Simulation summary

Task: estimate the rev-vdW-DF2 result for the reaction Al(iPr-amd)(CH3)2* → Al(iPr-amd)(CH3)* + CH3* on Al-terminated Ni2Al3(10-11) (iPr-amd: N,N'-diisopropylacetamidinate) (remark: this method puts whole depositions too far uphill).
Answer: reaction energy relative to isolated adsorbed species, without coadsorbate interactions -0.87 eV

Q: What does optB88-vdW//rev-vdW-DF2 give for NH3* dissociation to NH2* and H* on the Ir(211) surface at a Cp precoverage of 1.6 nm⁻² (1.82 nm² cell) (remark: not checked against measurements)?
A: The reaction energy relative to isolated adsorbed species, without coadsorbate interactions is -0.64 eV.

Task: estimate the rev-vdW-DF2//r2SCAN+rVV10 result for the reaction O-H* + MoO2Cl2 → O-MoO2Cl* + HCl (first ligand exchange) on hydroxylated wurtzite ZnO(10-10), with 3.0 terminal OH, 3.0 bridging OH and 3.0 H2O per nm² (1.34 nm² cell) (remark: not checked against measurements; other bonds change too).
Answer: energy of reaction ΔE_r (reactants and products both separated) -0.34 eV, reaction energy from isolated reactants to adsorbed products (before desorption) -0.52 eV and ΔE for desorption of the volatile product 0.18 eV

Task: estimate the r2SCAN+rVV10 result for the reaction Hf-O + HBr → Hf-Br + H-O of one molecule with one Hf-O bond in a-HfSiO4 (at one 2.17 Å bond picked as typical, with the attacked Hf bonded to 6 O, and the leaving O to 3 Hf at angles of 104° and 121° to the bond) (remark: this method missed its lab check on reaction energies; a learned potential made the glass; other bonds change too; the search is unsure in glasses with a metal; the molecule falls apart with no barrier).
Answer: ΔE_rxn (vs. free molecule + empty glass, negative = favourable) 0.53 eV

Q: What does rev-vdW-DF2 give for the reaction Al(CH3)3* → Al(CH3)2* + CH3* on Al/Ni-terminated NiAl(110) precovered with 3.0 Me-amd per nm² (1.64 nm² cell, Me-amd: N,N'-dimethylacetamidinate) (remark: this method puts whole depositions too far uphill)?
A: The reaction energy relative to isolated adsorbed species, without coadsorbate interactions is -0.07 eV.

Task: estimate the rev-vdW-DF2 on r2SCAN+rVV10 geometries result for the reaction Y-O + NH3 → Y-NH2 + H-O of one molecule with one Y-O bond in amorphous Y2O3 (lowest found in a search over such bonds) (remark: the same calculation in r2SCAN+rVV10 missed its lab check on reaction energies; a learned potential made the glass; the search is unsure in glasses with a metal; includes a lasting rearrangement of the glass).
Answer: ΔE_rxn (vs. free molecule + empty glass, negative = favourable) -0.38 eV

Task: estimate the optB88-vdW//rev-vdW-DF2 result for the reaction CH2CHCHCH* + O* → CH2CHCCH* + OH* on the Rh(100) surface (remark: not checked against measurements).
Answer: reaction energy relative to isolated adsorbed species, without coadsorbate interactions -0.31 eV

Task: estimate the r2SCAN+rVV10 result for the reaction In-O + CH3OH → In-OCH3 + H-O of one molecule with one In-O bond in a-In2O3 (at one 2.19 Å bond picked as typical, with the attacked In bonded to 6 O, and the leaving O to 4 In at angles of 97°, 98° and 99° to the bond) (remark: this method missed its lab check on reaction energies; a learned potential made the glass; other bonds change too; the search is unsure in glasses with a metal; the molecule splits at another bond first; the attacked bond doesn't fully break).
Answer: ΔE_rxn (vs. free molecule + empty glass, negative = favourable) 3.02 eV